First-principles data

When Pd_4/graphene (lowest flat-lying form) is calculated with r2SCAN+rVV10, the shortest Pd-Pd internuclear distance in the cluster is 2.71 Å, the shortest distance to a surface C atom is 2.15 Å, the cluster net charge from Bader analysis is 0.44 e, the ms of the cluster (Hirshfeld, net) is 0.0 μ_B and the cluster–support adhesion energy, E_adh (gas-phase cluster fixed in the adsorbed geometry as reference, positive for binding) is 2.42 eV.
When the etch step NF3(g) → 3 F (each on 1 Ti) + N (on 2 Si and 1 Ti) (NF3 breaking its N-F bond) on bare C54-TiSi2(001) (1.57 nm² cell) is calculated with r2SCAN+rVV10 (remark: not checked against measurements; the surface is metastable, as it has a lower form), the reactant adsorption energy before reaction (negative means binding) is -0.56 eV.
When the Al(CH3)3Br* fragmentation step giving Al(CH3)2Br* + CH3* on an Al3Sc(111) slab with an Al/Sc mixed termination is calculated with harmonic transition-state theory on RPBE//rev-vdW-DF2 (remark: an earlier saddle may be higher), the base-10 logarithm of the per-site reverse rate constant in s⁻¹ at 300 °C and unit coverages is 6.7.
When an In atom (bonded to 5 O at 2.06 to 2.19 Å) in amorphous In-Ga-Zn-O (In:Ga:Zn = 2:1:1) (defect-free, quenched sample 7) is calculated with HSE06 on r2SCAN geometries (remark: such values missed their lab check, which had only other elements; a learned potential made the glass), the indium-115 quadrupolar coupling C_Q is 135 MHz.
When the gas-phase ligand exchange Pt(CH3)3Cp + AlH3 → PtH(CH3)3 + AlH2Cp is calculated with PW6B95-D3(BJ)//ωB97X-D3(BJ) (remark: not checked against measurements; one step's saddle wasn't found in DFT), the singlet TS enthalpy at 298 K with respect to the isolated reactants (step 1 of 2) is -3.6 kJ mol⁻¹.
We ran B2GP-PLYP-D3(BJ)//ωB97X-D3(BJ) on the gas-phase ion-pair formation e⁻ + Hacac → CH3C(CH)OH⁻ + CH3CO⁺ + e⁻ (parent molecule: acetylacetone (enol)) (remark: not checked against measurements) and found that its thermochemical reaction threshold ΔE(0 K) is 10.49 eV.
We ran RPBE//r2SCAN+rVV10 on the reaction SiMe3(NMe2) → SiMe3* + NMe2* (dissociative adsorption) on W(110) with a 0.5 ML p(2×1) O overlayer in threefold hollow sites (1.13 nm² cell) (remark: r2SCAN+rVV10 missed its lab check on barriers) and found that its Ea from the adsorbed state is 1.19 eV, its saddle-point energy relative to the separated reactants is 1.96 eV, its activation energy of the reverse reaction is 1.33 eV and its energetic span δE, max(Ej − Ei) with state j after state i is 1.96 eV.
We ran HSE06 on r2SCAN+rVV10 geometries on rock-salt Al0.67Sc0.33N with 12.5% Si substitution and 4.17% compensating cation vacancies (both per cation site) (stress-free, one quasi-random Al24Sc16Si6N48 cell) (remark: the same calculation in r2SCAN+rVV10 missed its lab check) and found that its ΔE vs. wurtzite (B4) is 170.1 meV per formula unit.
We ran r2SCAN on ZB Al0.75Sc0.25N:Zn (Zn on 12.5% of cation sites, compensating V_N on 4.17% of N sites) (stress-free, one quasi-random Al30Sc12Zn6N46 cell) (remark: not checked against measurements) and found that its a lattice parameter is 4.533 Å.
When the reaction N-H* + MoCl5 → N-MoCl4* + HCl at a full inhibitor layer of pivalic acid (bound by tBuCOOH + NH2* → C5H9O2* + NH3; 3.4 per nm²) on NH2/NH-terminated amorphous Si3N4 (4.3 NH2/nm², 4.3 NH/nm²) (1.16 nm² cell, gas at 10 Pa) is calculated with transition-state theory on rev-vdW-DF2//r2SCAN+rVV10 (remark: not checked against measurements; from a constrained structure, not a true saddle; its edge-sharing tetrahedra may be unusually reactive; one patch of a glass that a learned potential made; the slab has a lower form; with estimated vibrations), the log10 of the surface reaction rate constant relative to the adsorbed state, k in s⁻¹, T = 400 °C is -32.0.
We ran ωB97M-V/SMD//B3LYP-D4 with 12 explicit outer waters on the aqueous equilibrium [RuF5(H2O)]²⁻ ⇌ [RuF5(OH)]³⁻ + H⁺ (remark: this method missed its lab check; the method's mean absolute error on like measurements is 1.6 log units) and found that its pKa value at 25 °C is 10.5 and its ΔG°_rxn(25 °C) is 60.0 kJ mol⁻¹.
We ran HSE06-D3(BJ)//r2SCAN+rVV10 on the reaction Mo(MeCp)(CO)2(NO) → C8H6MoNO3* + H* (by C-H scission; Mo(MeCp)(CO)2(NO) = dicarbonyl(methylcyclopentadienyl)(nitrosyl)molybdenum) on Cu2O(100) slab with 5.6 bridge-bonded OH per nm² (native Cu oxide model) (1.43 nm² cell) (remark: not checked against measurements) and found that its reaction energy to the adsorbed products relative to the separated reactants (annealed surface) is -0.12 eV.
When the reaction Hf(NMe2)4 → C8H23HfN4* + H* (by C-H scission; Hf(NMe2)4 = tetrakis(dimethylamido)hafnium) at a full inhibitor layer of acetylacetone (enol) (bound by Hacac → C5H7O2* + ½ H2; 3.3 per nm²), less one molecule per cell, on clean Mo(110) (1.54 nm² cell) is calculated with rev-vdW-DF2//r2SCAN+rVV10 (remark: not checked against measurements), the reaction energy to the adsorbed products, relative to the separated reactants is -0.52 eV.
When a N–H defect pair (N_O–H_i) in ferroelectric orthorhombic hafnium(IV) oxide (charge -2, at a 4-fold site of O, C1 symmetry, local vibrational mode: the highest of 3) is calculated with r2SCAN, the mode kinetic energy fraction on the defect H is 0.98.
When a Zn atom (bonded to 5 O; to 4 O without the defect; 2.68 Å from the defect) at interstitial H (charge +1; as a hydroxyl; nearest metals Zn at 2.4 Å, Ga at 2.5 Å, Zn at 2.7 Å, Zn at 2.7 Å and Zn at 2.7 Å) in amorphous In-Ga-Zn-O (In:Ga:Zn = 1:1:4) is calculated with LAK on r2SCAN geometries (remark: such values missed their lab check; a learned potential made the glass; includes a lasting rearrangement of the glass), the ⁶⁷Zn quadrupolar coupling constant C_Q is -17.9 MHz.
We ran HSE06 on orthorhombic B1 Pd2 (Pnnm) (r2SCAN structure, axes c < a < b) and found that its (ρ₀λ)_a, constant mean free path is 13.3 ×10⁻¹⁶ Ω m², its (ρ₀λ)_b, constant mean free path is 7.80 ×10⁻¹⁶ Ω m², its ρλ along the c axis at constant λ is 24.0 ×10⁻¹⁶ Ω m² and its ρλ product (constant mean free path, from the direction-averaged conductivity) is 12.3 ×10⁻¹⁶ Ω m².